Computed values

Crystal & Theory & Junction shift due to drive-in [nm] & Sheet resistance (Rsh) [Ω/sq] & Abruptness at the junction [nm/decade] & Active dopant concentration at the surface [10¹⁹ cm⁻³] \\
\hline
45 nm of As-doped Si (4×10²⁰ cm⁻³) on B-doped Si (3×10¹⁷ cm⁻³) annealed at 1250 °C for 0.001 s with 5 times the equilibrium interstitial concentration & VASP (LDA) & 2.32 & 122 & 0.343 & 27.0 \\